Computed values

1. CuPtO2 (Pmna): r2SCAN+U average Bader charge of Cu 1.14 e, average Bader charge of Pt 0.86 e, average Bader charge of O -1.00 e
2. TlCuZrTe2Se (Cmcm): HSE06 calculated lowest direct bandgap 0.41 eV, calculated band gap with SOC 0.30 eV, calculated smallest direct gap including spin–orbit coupling (SOC) 0.30 eV
3. SrIrGe (P-6m2): r2SCAN imaginary dielectric function ε2 (interband only) at 3 eV 9.3, imaginary dielectric function ε2 (interband only) at 5 eV 4.0
4. MgTiPtZn (F-43m): r2SCAN real part of the dielectric function at 633 nm -3.9, imaginary part of the dielectric function at 633 nm 17
5. Ag2ZnIn (P4/mmm): r2SCAN 4d orbital population per Ag atom (occupied states) 9.8, band center ε_4d − EF of occupied Ag states -5.54 eV, 3d orbital population per Zn atom (occupied states) 10, band center ε_3d − EF of occupied Zn states -8.03 eV, 5s orbital population per In atom (occupied states) 1.3, band center ε_5s − EF of occupied In states -5.79 eV
6. ZrCoAl (Pnma): r2SCAN CIE L* 80, CIELAB a* 1, CIELAB yellow-blue coordinate b* 3, C*ab 3
7. La12ZnSi5 (Immm): r2SCAN 400–700 nm absorption cross section per volume of a sphere in water in the small-particle limit 18 μm²/μm³, 700–1350 nm absorption cross section per volume of a sphere in water in the small-particle limit 4.9 μm²/μm³
8. Mg5Zn6 (Cmmm): r2SCAN imaginary dielectric function ε2 (interband only) at 0.5 eV 112, imaginary dielectric function ε2 (interband only) at 0.75 eV 55, imaginary dielectric function ε2 (interband only) at 1 eV 34, imaginary dielectric function ε2 (interband only) at 1.25 eV 28, imaginary dielectric function ε2 (interband only) at 1.5 eV 33, imaginary dielectric function ε2 (interband only) at 2 eV 33